DFT results

SrTiO3 [Pm-3m], cleavage on the (111) plane, cubic perovskite structure, a cut that shares one atomic plane's atoms between the two sides, with O outermost on one side and Sr and O on the other by r2SCAN (remark: not checked against measurements; in r2SCAN the structure is unstable, or nearly so, even before it's strained; may depend on the slab's thickness; this cut was chosen for its relaxed work, and a flat one may break fewer bonds) => ideal work of separation W<sub>sep</sub> to create two unrelaxed surfaces 5.47 J/m², rigid W<sub>sep</sub> per broken bond 0.82 eV